crystal, symmetry, method, volume per atom [Å³ per atom]
YHfNO2, I212121, DFT-r2SCAN, 13.0
TiScBr6, R-3, SevenNet-l3i5 (machine-learned potential), 29.2
Au5Li, P-62m, TM, 16.5
CsCoC4O4, I-4, DFT-r2SCAN, 18.4